MgY4Zn2Al (No. 166), (10-10)-oriented surface, slab thickness = 7.3 Å
functional: HSE06 hybrid DFT
workfunction: 3.3 eV

AgNCO (No. 11)
functional: HSE06+D3(BJ)
calculated largest spacing between adjacent energy levels near the Fermi level: 4.474 eV
calculated occupied-unoccupied gap: 4.474 eV

NaCaVO4 (No. 63), tin-on-vanadium substitution, 1/4 substitution
functional: DD-RSH-CAM
calculated largest spacing between adjacent energy levels near the Fermi level: 3.527 eV
calculated occupied-unoccupied gap: 0.000 eV
net spin magnetisation per cell: 1 μ_B
largest single-site spin moment (m_max): 0.428 μ_B

alpha-zinc silicate, antimony-on-zinc substitution (site 2 of 2), 1/12 substitution
functional: GGA-PBEsol
substitution energy E_sub: 3.6 eV

TaCo2B4 (No. 71), (100)-oriented surface, slab thickness = 7.6 Å
functional: PET-OMat-S (machine-learned potential)
surface energy: 3.1 J m-2

GaAlBN3 (Cc), neutral Al vacancy, 36-atom cell
functional: r2SCAN+rVV10
net spin magnetisation per cell: 3 μ_B
largest single-site spin moment (m_max): 0.542 μ_B

L12 PdCu3 (No. 221), niobium-on-copper substitution, 1/24 substitution
functional: N12
remark: doubtful: it includes the strain energy of another functional's geometry
substitution energy E_sub: 0.2 eV

CoAg2Al2 (No. 160), platinum-on-cobalt substitution, 1/7 substitution
functional: GGA-PBEsol
average DOS within approximately ±0.4 eV of the Fermi level: 0.591 states/eV per atom
spin polarisation of the electronic states near the Fermi level: -27.57 %
net spin magnetisation per cell: 5.799 μ_B
largest single-site spin moment (m_max): 1.020 μ_B

Rb2CdGe (No. 63), bismuth-on-germanium substitution, 1/8 substitution
functional: r2SCAN meta-GGA
remark: doubtful
substitution energy E_sub: -0.7 eV

Na5WNO4 (No. 36)
functional: DSH
calculated largest spacing between adjacent energy levels near the Fermi level: 6.404 eV
calculated occupied-unoccupied gap: 6.404 eV

TiMoPd6 (No. 25), neutral molybdenum vacancy defect, 32 atoms per supercell, pure elements as reference
functional: PET-OMAD-S (machine-learned potential)
formation enthalpy: 1.7 eV

BaLa4 (I4/mmm), (101) surface, 3.7 Å film
functional: HSE06 hybrid DFT
average DOS within approximately ±0.2 eV of the Fermi level: 1.341 states/eV per atom

MgCd6SeTe6 (No. 160)
functional: r2SCAN meta-GGA
lattice constant a: 4.580 angstrom
length of lattice vector c: 78.56 angstrom

Hf3Zr2Mn (Cmmm)
functional: r2SCAN meta-GGA
lattice constant a: 4.883 angstrom
length of lattice vector b: 15.38 angstrom
length of lattice vector c: 3.267 angstrom
calculated density: 10.46 g/cm3
mean nearest-neighbour distance: 2.793 angstrom
minimum interatomic distance: 2.570 angstrom

SnGe4Si (No. 119), (100)-oriented surface, film thickness: 8.2 Å, termination: H
functional: WC
EA: 3.4 eV

ordered Mg0.5Zn0.5O (No. 122), neutral magnesium vacancy defect, biaxially strained by +0.75% in the (001) plane, supercell of 32 atoms, pure-element chemical potentials
functional: HSE06 hybrid DFT
remark: doubtful: it includes the strain energy of another functional's geometry
formation enthalpy: 8.8 eV